r²SCAN+rVV10 predicts that PtS2 [R-3m] (at 600 K) has a κ-weighted median phonon group velocity for transport along the least conductive direction of 1.0 km/s and a median lifetime of heat-carrying phonons along the direction of lowest thermal conductivity of 39 ps.
r²SCAN gives Hg2ZnS3 [Cmc21] a theoretical direct band gap of 0.64 eV and a theoretical band gap with SOC of 0.62 eV.
r²SCAN + spin-orbit coupling gives free carriers (electrons) in trirutile-type magnesium tantalate a peak thermoelectric power factor per relaxation time at 300 K of 16 ×10¹⁰ W/(m K² s), a peak thermoelectric power factor per relaxation time at 600 K of 29 ×10¹⁰ W/(m K² s) and a peak thermoelectric power factor per relaxation time at 900 K of 38 ×10¹⁰ W/(m K² s).
r²SCAN predicts that YB3O6 [Ibam] has a theoretical band-gap energy of 5.64 eV.
r²SCAN+rVV10 gives K₂PtAs₂ [Cmcm, #63] (for T = 300 K) a lattice thermal conductivity of 0.66 W/m-K, an isotopically pure lattice thermal conductivity of 0.66 W/m-K, a κL at 100 nm grain size of 0.52 W/m-K, a lattice thermal diffusivity αL of 0.45 mm²/s, a volumetric heat capacity at constant volume of 1.47 MJ/(m³ K) and a heat-capacity-weighted anharmonic linewidth (% of frequency) of 7.7.
r²SCAN + spin-orbit coupling predicts that free carriers (electrons) in elpasolite Rb₂KHoF₆ [Fm3̄m, #225] has a thermopower at 600 K for a doping level of 1e+18 cm⁻³ of -502 uV/K, a thermopower at 600 K for a doping level of 1e+19 cm⁻³ of -306 uV/K and a thermopower at 600 K for a doping level of 1e+20 cm⁻³ of -130 uV/K.
r²SCAN gives CaAlAsO [P63mc] (remark: signs depend on the cell's orientation) a piezoelectric strain coefficient d15 of 10.8 pC/N, a piezoelectric strain coefficient d31 of 3.5 pC/N and a piezoelectric strain coefficient d33 of -5.2 pC/N.
r²SCAN+U gives ScSnMoO6 [P42nm] (at 600 K) a frequency ω at which the normalized cumulative κL of 100 nm grains reaches 50% of 99 cm^-1 and a frequency ω at which the normalized cumulative κL of 100 nm grains reaches 90% of 253 cm^-1.